Computed values

dried non-crystalline SiO2 featuring exposed, strained Si sites and free OH groups at an areal density of 1.4 nm⁻², PH3 adsorbed, cell footprint 1.45 nm² | r2SCAN+rVV10 (remark: one patch of a glass that a learned potential made; the slab has a lower form) | closest P···Si contact, P of the molecule to Si of the surface 2.35 Å | net Bader charge on the adsorbed molecule 0.10 e
clean Si(100)-p(2×2) with buckled dimers, (tert-butyl)phosphine adsorbed, cell footprint 1.18 nm² | r2SCAN+rVV10 | closest P···Si contact, P of the molecule to Si of the surface 2.29 Å